Calculated properties

Sr2Ag2Ga [C2/c], (010) face, 12.1 Å slab
functional: DFT (PBEsol)
work function: 2.9 eV

K2Ag2GeSe4 [Fddd]
functional: DFT (PBEsol)
calculated widest gap near the Fermi level: 0.966 eV
calculated gap between filled and empty levels: 0.966 eV
experiment: K2Ag2GeSe4 (orthorhombic): band gap 2.0 eV

Sn3S4Se2 [P3m1], antimony at the selenium position (SbSe) (site 1 of 2), 1/14 substitution
functional: HSE06+D3(BJ)
calculated widest gap near the Fermi level: 0.617 eV
calculated gap between filled and empty levels: 0.000 eV
net spin moment of the cell: 1 μB
largest spin moment on one atom: 0.279 μB

LuPd2Si [Pnma], (100) face, 7.1 Å slab
functional: EV93
density of states within about 0.2 eV of the Fermi level: 0.750 states/eV per atom

Fe3Co2Pt3Ni4 [Pm], neutral cobalt vacancy (VCo) (next to 4 Fe, 2 Ni and 6 Pt), 24-atom host supercell, chemical potentials taken from the elemental phases
functional: DFT (PBEsol)
formation energy: 1.4 eV

Fe2Co3Pd3 [P3m1], (11-20) face, 5.3 Å slab
functional: HSE06 hybrid DFT
density of states within about 0.2 eV of the Fermi level: 0.238 states/eV per atom
spin polarisation near the Fermi level: 5.25 %
largest spin moment on one atom: 3.399 μB

Au4AgSn, (010) film, about 13 Å thick (on the ordered crystal's own axes), with Pd for the outermost Au
functional: DFT (PBEsol)
work function: 4.7 eV

Mg2HfO4 [I41/amd]
functional: N12-SX
calculated widest gap near the Fermi level: 6.432 eV
calculated gap between filled and empty levels: 6.432 eV

AsSBr [P2_1/m], germanium at the arsenic position (GeAs), 1/8 substitution
functional: HSE06+D3(BJ)
remark: doubtful: a missing or small moment may come from starting with too little spin, or none
calculated widest gap near the Fermi level: 1.403 eV
calculated gap between filled and empty levels: 0.000 eV
experiment: undoped AsSBr (phase not stated): band gap 2.5 eV (thermal gap from conductivity, conductivity versus temperature)

InAlSeS [Pnma]
functional: r2SCAN+rVV10
density: 4.179 g/cm³
mean distance to the nearest neighbour: 2.469 Å
lattice constant a: 8.028 Å
lattice constant b: 3.749 Å
lattice constant c: 13.35 Å
mean distance from S to its nearest neighbour: 2.315 Å

BaPt4B4 [I4/m], (001) face, 7.0 Å slab
functional: rev-vdW-DF2
remark: doubtful: the cells may differ in a second way, such as a distortion that only some of them made, so their differences needn't come from the stated change
density of states within about 0.2 eV of the Fermi level: 0.185 states/eV per atom

Be3ZnTe4 [P-43m], gallium at the beryllium position (GaBe), 1/12 substitution
functional: WC
net spin moment of the cell: 0.925 μB
largest spin moment on one atom: 0.181 μB

Sc5Ir3 [P6_3/mcm], neutral scandium vacancy (VSc) (8-fold site), iridium-rich, 32 atoms/cell
functional: r2SCAN meta-GGA
formation energy: 0.6 eV

WPd12 [Im-3], (001) face, 3.7 Å slab
functional: r2SCAN+SOC
remark: doubtful: it includes the strain energy of another functional's geometry
surface energy: 1.9 J/m²

VW2B2 [P4/mbm], Sn substituting for V, 1 in 6
functional: r2SCAN meta-GGA
density of states within about 0.4 eV of the Fermi level: 0.402 states/eV per atom

Ba8RhPtAg2 [P2/m], neutral rhodium interstitial (Rh(i)), 24-atom host supercell, chemical potentials taken from the elemental phases
functional: MACE-MPA-0 (machine-learned potential)
formation energy: 0.3 eV

Fe8Ga [I4/mmm], (110) face, 6.0 Å slab
functional: r2SCAN meta-GGA
mean distance to the nearest neighbour: 2.464 Å
distance between the film's outermost nuclei: 4.228 Å
shortest distance between two atoms: 2.447 Å

La3Rh9B2Ge [P-3m1], neutral boron interstitial (B(i)), supercell size: 30 atoms
functional: r2SCAN meta-GGA
largest shift of a host atom: 0.495 Å

RbZnI3 [C2/m], (001) face, 17.5 Å slab
functional: DFT-LDA
electron affinity: 2.6 eV

Fr3YLu2S6 [C2/m]
functional: HSE06 hybrid DFT
volume: 29 Å³ per atom

Ag2Al2STe3 [C2], oxygen at the sulfur position (OS), 1/4 substitution
functional: r2SCAN meta-GGA
lattice constant a: 12.81 Å
lattice constant b: 6.363 Å
lattice constant c: 6.200 Å
mean distance from the doped site to its 4 nearest neighbours: 2.656 Å
change in volume per atom: 0.526 %

Ca2Pd6Sb [C2/m], (100) face, 19.0 Å slab
functional: r2SCAN meta-GGA
mean distance to the nearest neighbour: 2.676 Å
distance between the film's outermost nuclei: 17.04 Å
shortest distance between two atoms: 2.541 Å

h-ditungsten trinitride, fluorine at the nitrogen position (FN) (6-fold site), 16.7% F doping
functional: r2SCAN+D3(BJ)
density of states within about 0.4 eV of the Fermi level: 0.455 states/eV per atom

CdCl2-type nickel dioxide, atomically thin sheet, 4-layer stack
functional: rVV10
electron affinity: 7.3 eV

CuAg2InTiSe4 [P-42m]
functional: WC
remark: doubtful: it includes the strain energy of another functional's geometry
formation energy: -0.4 eV per atom

HfNb3WC5 [R3m], titanium at the hafnium position (TiHf), 1/4 substitution
functional: r2SCAN meta-GGA
remark: doubtful: the cells may differ in a second way, such as a distortion that only some of them made, so their differences needn't come from the stated change
substitution energy: 0.1 eV

Ge2SnN4 [R3m]
functional: DFT (PBEsol)
density: 6.857 g/cm³
mean distance to the nearest neighbour: 1.981 Å
lattice constant a: 6.006 Å
lattice constant c: 14.88 Å
mean distance from Sn to its 4 nearest neighbours: 2.079 Å

PdAgSn4 [P4/mmm]
functional: r2SCAN meta-GGA
formation energy: -0.1 eV per atom

1T-palladium ditelluride, aluminum at the palladium position (AlPd), 1/9 substitution
functional: MS-PBEl
remark: doubtful: it includes the strain energy of another functional's geometry
substitution energy: 0.4 eV

tungsten diarsenide [C2/m], lithium at the tungsten position (LiW), 1/12 substitution
functional: PET-MAD-S 1.6 (machine-learned potential)
substitution energy: -0.5 eV

BaSrTa2O7 [Immm], fluorine at the oxygen position (FO) (site 4 of 5), 1/28 substitution
functional: DFT (PBEsol)
remark: doubtful: the cell isn't fully relaxed
net spin moment of the cell: 0.556 μB
largest spin moment on one atom: 0.058 μB

Sn2Te3 [R-3m], bromine at the tellurium position (BrTe) (3-fold site), 1/21 substitution
functional: MS-B86bl
density of states within about 0.4 eV of the Fermi level: 0.479 states/eV per atom